Crystal & Symmetry & Case & Method & Remark & Result \\
\hline
amorphous phase of In-Ga-Zn-O with 1:2:1 cation stoichiometry & - & In atom (with a share of the trapped electrons; neighbours O at 2.10, 2.19, 2.25 and 2.30 Å; nearest metal Ga at 2.67 Å; 1.52 Å from the defect) at an O vacancy with one H 3.5 Å away (charge -1; as H on metal; the missing O was bonded to 1 In and 2 Ga; the metals nearest to the vacant site are In at 1.5 Å, Ga at 1.7 Å, In at 2.6 Å, Ga at 2.9 Å and Ga at 3.2 Å) & HSE06 on r²SCAN geometries & such values missed their lab check, which had only other elements; a learned potential made the glass; metals trap two of the electrons, and in HSE06 such forms are almost never as stable as charge +1 & ¹¹⁵In C_Q -388 MHz; ηQ 0.29 \\
ordered Mg0.5Zn0.5Se & P-4m2, #115 & substitutional silver impurity at the magnesium site (AgMg), an ordered alloy & HSE06 hybrid DFT & - & nearest-neighbour Ag–Se distance, charge state +1 2.57 Å; off-center displacement of Ag (charge state +1) 0.01 Å; nearest-neighbour Ag–Se distance, charge state -1 2.60 Å; off-center displacement of Ag (charge state -1) 0.01 Å \\
Pd2Si & P-62m, #189 & one Cl atom captured by the Pd monovacancy, the lowest of the inequivalent Pd sites, Cl next to 6 Pd and 5 Si, host Si displaced off the lattice sites, including the vacancy's formation, Cl taken from Cl2 gas, removed Pd referred to the pure element & PBEsol on rescaled r²SCAN geometries & not checked against measurements & solution energy without ZPE correction 2.74 eV; ZPE-corrected solution energy (ZPE from r2SCAN) 2.75 eV \\
dissociation of adsorbed AlH(CH3)2Cl into adsorbed AlH(CH3)Cl and CH3 on the Al-terminated Ni2Al3(10-11) surface & - & - & RPBE//rev-vdW-DF2 & - & intrinsic activation energy of the surface step, from the adsorbed reactant 0.45 eV \\
δ-ZnCl2(100) & - & reaction Zn(PEt3)* + PEt3(g) → Zn(PEt3)2* at a top Zn atom (originally bonded to 4 Cl), 1.82 nm² cell & rev-vdW-DF2//r²SCAN+rVV10 & not checked against measurements & reaction energy for uptake of the ligand -0.75 eV \\
silicon (amorphous, hydrogenated, 10 at.% H, cell formula H12Si108) & - & reaction Si-Si + CH3OH → Si-OCH3 + H-Si of one molecule with one Si-Si bond, at one 2.29 Å bond picked as typical, with the attacked Si bonded to 2 H and 2 Si, and the leaving Si to 4 Si at angles of 101°, 103° and 132° to the bond & PBE0-D3(BJ) on r²SCAN+rVV10 geometries & a learned potential made the glass; the highest of 2 saddles; the attacked bond doesn't fully break; a higher saddle may lie on the way & calculated supercell bandgap at the Γ point in the transition state 2.01 eV \\
zinc-blende GaAs & F-43m & N on As's site next to Si on Ga's site, charge -1, Cs symmetry, local vibrational mode: the 2nd highest of 5 & RPBE at r²SCAN's lattice & - & harmonic wavenumber for a supercell of 64 lattice sites with single-k-point sampling 538 cm-1 \\
Ni(CH2CHCH2)2(ads) → Ni(CH2CHCH2)(CH2CHCH)(ads) + H(ads) on Ni-terminated δ-Ni2Si(100) (axes b < a < c), Cl-precovered at 5.7 nm⁻² & - & 1.05 nm² cell & rev-vdW-DF2 & this method missed its lab check on clean surfaces' barriers & intrinsic activation energy of the surface step, from the adsorbed reactant 1.05 eV; transition-state level on the energy profile, with the gas-phase reactant as zero -0.62 eV \\